DFT results

r²SCAN on HSE06 geometries predicts that the vacancy-scandium pair (VMg–ScMg) in cubic magnesia [No. 225] (charge +1, spin 1, about C2v symmetry, nucleus: Mg with 6 O at 2.00 to 2.23 Å, 2.23 Å from the atom with the most spin, mean of 2 alike) (remark: HSE06, which gave the structure, may spread the hole too far; the isotropic part lacks core polarization) has an isotropic ²⁵Mg hyperfine coupling a of 2.19 MHz and an axial ²⁵Mg hyperfine coupling b (A∥ = a + 2b) of -0.31 MHz.